{"formula": "Au7Hg(211) surface", "sg": "Fm-3m", "xc": "PBEsol", "surface energy γ [J/m²]": 1.0}
{"formula": "TcNi2(001) surface", "sg": "Immm", "case": "spin-restricted", "xc": "r²SCAN", "surface energy γ [J/m²]": 2.6}
{"formula": "Sc2CuGa8", "sg": "P4/mmm", "case": "(100) surface", "xc": "r2SCAN+rVV10", "surface energy γ [J/m²]": 1.2}
{"formula": "PbTi2O6", "sg": "Pbcn", "case": "(110) surface", "xc": "r²SCAN", "surface energy γ [J/m²]": 1.0}